We ran LDA on r2SCAN+rVV10 geometries on a shorted capacitor of polar (Pca21) Hf0.5Zr0.5O2 (001) on Ti-ended TiN(111) and under Ta-ended TaN(111) (8 cation planes thick, ordered alloy, rock-salt TiN and rock-salt TaN strained to fit the film, abrupt single-domain model, polarization counted from cubic fluorite) (remark: not checked against measurements; an electrode reconstructed) and found that its up-minus-down polarization difference in n-type SBH, averaged over both electrodes is 0.63 eV and its E$_{up}$ − E$_{down}$ per unit area is -0.36 J m-2. We ran PBEsol on r2SCAN+rVV10 geometries on a wurtzite Al$_{0.67}$Sc$_{0.33}$N(0001) capacitor with short-circuited Mo(110) electrodes (8 cation planes thick, ordered alloy with zigzag chains of the rarer cation, bcc Mo strained to fit the film, abrupt single-domain model, with Hf in place of all the outermost cations at its top interface) (remark: not checked against measurements) and found that its up-minus-down polarization difference in n-type SBH, averaged over both electrodes is -0.24 eV and its E$_{up}$ − E$_{down}$ per unit area is -1.04 J m-2.